Simulation summary

compound; space group; system; method; remark; result; experimental value
CrHfCN; P4/mmm; Ti substituting for Hf, 1 in 8; DFT (r2SCAN); -; "D(E) averaged from about 0.4 eV below to about 0.4 eV above E_F 0.110 states/eV per atom; net spin magnetisation per cell 0.000 μB; maximum spin magnetic moment on a single atom 2.477 μB"; -
(11-20)-oriented hexagonal Zr2PtPdGa2 surface; P-6m2; 11.2 Å thin film; MACE-MPA-0 (machine-learned potential); -; surface energy σ 1.62 J/m²; -
scheelite-type ScVO4; I41/a; Hf substituting for V, 1 in 10; DFT (PBEsol); -; "net spin magnetisation per cell 1 μB; maximum spin magnetic moment on a single atom 0.090 μB"; -
(1 1 0)-oriented monoclinic SrBiF5 surface; C2/c; 8.4 Å thin film; vdW-DF3-opt2; -; electron affinity χ 2.30 eV; -
monoclinic Ti2CSn; C2/m; -; BEEF-vdW; -; D(E) averaged from about 0.4 eV below to about 0.4 eV above E_F 0.668 states/eV per atom; -
trigonal Ni2CuIn2; P-3m1; -; hybrid DFT (HSE06); -; D(E) averaged from about 0.2 eV below to about 0.2 eV above E_F 0.417 states/eV per atom; -
SnGeO4; Pmmm; (100) surface, 7.6 Å film; DFT-LDA; doubtful: it includes the strain energy of another functional's geometry; surface energy σ 2.16 J/m²; -
(0 1 0)-oriented monoclinic InGa2PSb2 surface; Cm; 8.5 Å thin film; PET-OMAD-S (machine-learned potential); -; surface energy σ 0.49 J/m²; -
(10-10)-oriented trigonal CoPd surface; P-3m1; 6.8 Å thin film; hybrid DFT (HSE06); -; calculated band gap E_g 0.00 eV; bulk Pd0.5Co0.5 (alloy): band gap = 0 eV (metallic, no gap)
tetragonal MgLa2Ga2; P4/mbm; substitutional lithium impurity at the gallium site (Li_Ga), site fraction 1/12; r2SCAN+SOC; -; substitution energy E_sub 1.29 eV; -
(1 0 0)-oriented tetragonal Na2AgPO4 surface; I-42m; 12.1 Å thin film; HLE17; -; calculated minimum direct band gap 1.941 eV; -
BaCu2O4; I41/a; neutral Ba vacancy, 28-atom cell, from the pure elements; LAK; doubtful: it includes the strain energy of another functional's geometry; defect formation enthalpy ΔH_f 9.60 eV; -
(10-10)-oriented trigonal YZr2N3 surface; P-3m1; 14.2 Å thin film; DFT (r2SCAN); -; electron work function 3.93 eV; -
(0001)-oriented rhombohedral Ru5Ni2 surface; R-3m; 14.8 Å thin film; DFT (PBEsol); -; surface energy σ 3.02 J/m²; -
monoclinic Sc6SnSe5; C2/m; neutral antisite tin on the selenium sublattice (Sn_Se) (site 1 of 3), periodic cell with 36 atoms; DFT (r2SCAN); -; "average outward movement of the atoms coordinating the defect site 0.055 Å; largest displacement magnitude among host-lattice atoms 0.064 Å"; -
tetragonal Y2TaNbSi2; P-4m2; -; r2SCAN-L; -; D(E) averaged from about 0.4 eV below to about 0.4 eV above E_F 0.759 states/eV per atom; -
pyrite-type tin dioxide; Pa-3; substitutional molybdenum impurity at the tin site (Mo_Sn), dopant: Mo, 6.25%; BEEF-vdW; doubtful: the moment doesn't fit the electron count, so bands are partly filled on this k-mesh; "net spin magnetisation per cell 1.038 μB; maximum spin magnetic moment on a single atom 0.890 μB"; -
tetragonal neptunium diarsenide (NpAs2); P4/nmm; neutral arsenic interstitial (As_i), 24-atom host supercell, Np-rich regime; DFT (PBEsol); -; defect formation enthalpy ΔH_f 2.65 eV; -
rhombohedral Ba2AuO2Cl; R-3m; -; HISS; -; B_0 47 GPa; -
rhombohedral Sc8P3Te3S; R-3m; neutral antisite tellurium on the scandium sublattice (Te_Sc) (5-fold site), supercell size: 30 atoms, reference: pure elements; rev-vdW-DF2; doubtful: it includes the strain energy of another functional's geometry; defect formation enthalpy ΔH_f -1.22 eV; -
hexagonal Mg2Al3B10; P6/mmm; -; hybrid DFT (HSE06); -; D(E) averaged from about 0.4 eV below to about 0.4 eV above E_F 0.077 states/eV per atom; -
trigonal Ba3HfSn2O9; P-3m1; substitutional bismuth impurity at the tin site (Bi_Sn), dopant: Bi, 25%; DFT (PBEsol); doubtful; "net spin magnetisation per cell 0.440 μB; maximum spin magnetic moment on a single atom 0.072 μB"; -
(0 1 0)-oriented monoclinic Ga3Al2NP4 surface; Cm; 3.7 Å thin film; PBEsol+D3(BJ); doubtful: it includes the strain energy of another functional's geometry; surface energy σ 1.02 J/m²; -
PdAgSn4; P4/mmm; -; rev-vdW-DF2; doubtful: it includes the strain energy of another functional's geometry; formation energy from the elements -0.07 eV per atom; -